Computed values

Cs3RbPtTe (space group #26) was studied in HSE, where its computed least direct gap equals 2.44 eV.